DFT results

Al$_{2}$NP (space group Pmn2$_{1}$), neutral N vacancy, 32-atom cell
functional: DFT-HSE06
calculated largest energy gap near the Fermi level: 0.325 eV
calculated energy gap between occupied and unoccupied states: 0.325 eV
cell spin magnetic moment: 1 μB
largest single-site spin moment (m$_{max}$): 0.056 μB

Al$_{3}$NP$_{2}$ (space group P6$_{3}$mc), neutral Al vacancy (next to 4 P), 48-atom cell
functional: DFT-HSE06
remark: doubtful: the moment doesn't fit the electron count, so bands are partly filled on this k-mesh
calculated largest energy gap near the Fermi level: 0.435 eV
calculated energy gap between occupied and unoccupied states: 0.000 eV
cell spin magnetic moment: 0.501 μB
largest single-site spin moment (m$_{max}$): 0.047 μB